DFT results

crystal & symmetry & functional & remark & mixing energy relative to CdHfO3 and CdSiO3 in the Cm structure [meV/atom] \\
\hline
Cd2 Hf1 O6 Si1 & Cm & revPBE & doubtful: the cell and its end members may not have kept one structure & 67.00 \\